Calculated properties

| Formula | Symmetry | Functional | Theoretical band gap Eg [eV] |
|---|---|---|---|
| Pb15TaTe24 | P1 | r²SCAN+rVV10 | 0.23 |
| tetragonal Ti8Ca7SrO24 | I-4m2 | HSE06 | 3.80 |